First-principles data

Within G0W0@r2SCAN, LuTaB₄ (lutetium tantalum boride) in P6/mmm, no. 191 is found to have a lifetime of electrons at 2 eV by G0W0 of 18.0 fs, an inelastic mean free path of electrons at 2 eV by G0W0 of 12.3 nm, an inelastic mean free path of electrons at 5 eV by G0W0 of 2.7 nm, a lifetime of holes at 2 eV by G0W0 of 18.6 fs and an inelastic mean free path of holes at 2 eV by G0W0 of 11.2 nm.
Lu₂Th₃Sn₃B (lutetium thorium tin boride) in P6₃/mcm, no. 193 (spin-orbit: if heavy) was studied in the bands' velocities (r2SCAN, with PBEsol's spin-orbit correction), where its plasma energy in r2SCAN, with any correction for spin-orbit coupling equals 1.98 eV.
Within HSEsol, Sb₂SiZn in I4̄2d, no. 122 is found to have a calculated band gap of 1.16 eV.
PbSn₃Se₄ (lead tin selenide) in P2₁/m, no. 11 was studied in HSE06, where its calculated band gap equals 1.06 eV.
TaWRe2 in Fm-3m was studied in r2SCAN, where its energy of formation equals -0.22 eV per atom.
Cu₂AlO₂ (copper aluminum oxide) in P3̄m1, no. 164 was studied in r2SCAN, where its ratio of the second-greatest to the greatest of the three principal plasma energies equals 1, its share of sunlight that a flat surface absorbs equals 58 %, its transmittance of daylight through a film 10 nm thick equals 73 %, its plasmonic quality −ε1/ε2 at 633 nm equals 0.10, its reflectance at 633 nm equals 40 % and its contrast of the reflectance between polarisations at 633 nm equals 29 points.
Within HSE06, Ge₂Mg₃Te₆ in P3̄1c, no. 163 is found to have an energy of formation of -0.60 eV per atom.
Within a fit to the RPA's screening (on r2SCAN's bands), Li3Mg2ZnAs3 in I-4m2 is found to have an inverse range of the screening of 1.15 Å⁻¹.
Within r2SCAN, Ca3ZnAl6O13 in R3m is found to have a mean linear thermal expansion at 300 K in the full quasi-harmonic approximation by r2SCAN of 2.2 10⁻⁶/K and a share of the positive part of the expansion at 300 K that modes with a negative Grüneisen parameter cancel, by r2SCAN of 46 %.
zinc blende BeSe was studied in TASK, where its calculated excess of the least direct gap over the band gap in TASK equals 2.25 eV.
Within r2SCAN, from the Fermi surface, Pt₃Bi₂S₂ (platinum bismuth sulfide) in I2₁3, no. 199 is found to have a mean plasma frequency of 3.02 eV.
Within r2SCAN+rVV10, Hg₈Mo₃O₁₃ (mercury molybdenum oxide) in P1̄, no. 2 is found to have a net moment of 0.00 μB per atom.
MnAlSi (manganese aluminum silicide) in I4mm, no. 107 was studied in Boltzmann equation in r2SCAN, where its share of the lattice thermal conductivity that is tunnelling between modes at 300 K by the Boltzmann equation in r2SCAN equals 0.00 %, its ratio of the best direction's lattice thermal conductivity to the worst's at 300 K by the Boltzmann equation in r2SCAN equals 1.16, its lattice thermal conductivity in its worst direction at 300 K by the Boltzmann equation in r2SCAN equals 32.17 W/(m K), its mean width of the phonons, as a share of their frequency, at 300 K by the Boltzmann equation in r2SCAN equals 0.50 %, its mean lattice thermal conductivity at 300 K by the Boltzmann equation in r2SCAN equals 35.64 W/(m K) and its mean lattice thermal conductivity in r2SCAN at 300 K in grains of 20 nm equals 14.2 W/(m K).
Within an optimally tuned hybrid (PBE-based), ferroelectric LiNbO3 in R3c is found to have a tuned share of exact exchange at short range of 23.1 % and a spread of the Wannier function that it's tuned on of 1.10 Å².
Within at 0 K, r2SCAN+rVV10, r-BN in R3m, no. 160 is found to have a largest clamped Pockels coefficient r of 4.11 pm/V, a largest clamped n³r of 39.2 pm/V and a clamped n³r over the permittivity along the field in the best direction of 6.30 pm/V.
As2SeS2 in Pmn21 was studied in r2SCAN+rVV10, where its calculated least direct gap equals 2.40 eV.
Within r2SCAN, HMoS in R3m, no. 160 is found to have a density of 4.86 g/cm³, an energy above competing phases of 340 meV/atom, a cohesive energy of 3.79 eV/atom and a states at Fermi level of 0.45 per eV per atom.
Within r2SCAN, BeO₄Se in I4̄, no. 82 is found to have a density of 3.27 g/cm³, an energy above competing phases of -63 meV/atom and a cohesive energy of 4.38 eV/atom.
Within r2SCAN, Mo₃FeNi₂N (molybdenum iron nickel nitride) in Fd3̄m, no. 227 is found to have a bulk modulus of 257 GPa.
The (100) face of YTcRu intermetallic in Amm2, no. 38 was studied in r2SCAN, where its surface energy equals 1.92 J/m².
Within r2SCAN+U, Zr2TiO3 in P-6 is found to have a density of 6.37 g/cm³.
Zn4In2Te5 in I41/amd was studied in r2SCAN+rVV10, where its density equals 5.60 g/cm³, its energy above competing phases equals 62 meV/atom, its cohesive energy equals 2.64 eV/atom and its states at Fermi level equals 0.16 per eV per atom.
Co₇NiSi₁₆ (cobalt nickel silicide) in Fm3̄m, no. 225 was studied in r2SCAN, where its product of λ and the phonons' mean square energy in r2SCAN, with any correction for spin-orbit coupling equals 393 meV², its logarithmic mean energy of the phonons that couple in r2SCAN, with any correction for spin-orbit coupling equals 28.4 meV and its thermodynamic critical field at 0 K equals 0 mT.
Within PBEsol, CoNiBe₂ intermetallic in Fm3̄m, no. 225 is found to have a resistivity at 300 K of a square wire 8 nm wide of 14.2 μΩ cm.
Within r2SCAN, BK₃Se₃ in P6₃/m, no. 176 is found to have a net moment of 0.00 μB per atom.
The (111) face of Ta₂Os₄ZnSn intermetallic in P4/mmm, no. 123 was studied in r2SCAN, where its work function equals 4.22 eV.
Bi₃Li₃O₁₂Te₂ in Ia3̄d, no. 230 was studied in r2SCAN, where its net moment equals 0.00 μB per atom.
K4LiMgTaNiAs4 in I222 was studied in r2SCAN, where its volume equals 24.5 Å³ per atom.
Ra2HfO4 in Pbam was studied in HSE06, where its calculated least direct gap equals 4.21 eV, its density equals 9.24 g/cm³ and its energy above competing phases equals 177 meV/atom.
Within isotropic Eliashberg theory in PBEsol, cubic O₃Re in Pm3̄m, no. 221 is found to have a superconducting temperature by isotropic Eliashberg theory of 0.0 K.
Within r2SCAN, Ca₄RuSi (calcium ruthenium silicide) in P4/nmm, no. 129 is found to have an energy of formation of -0.34 eV per atom.
Within r2SCAN+U, K5Cu3O4 in P21 is found to have a net moment of 0.00 μB per atom.